Computed values

[LAK on r²SCAN geometries] amorphous InGaZnO4 of low density (5.24 g/cm³), O atom (bonded to 1 Ga and 3 Zn; 2.90 Å from the defect) at an O vacancy holding one H (charge +1; as H on metal; the missing O was bonded to 2 Ga and 1 Zn; nearest metals Ga at 1.8 Å, Ga at 1.9 Å, Zn at 2.6 Å, Zn at 3.0 Å and Zn at 3.2 Å) (remark: such values missed their lab check; a learned potential made the glass): ¹⁷O quadrupole coupling constant (C_Q) = 2.36 MHz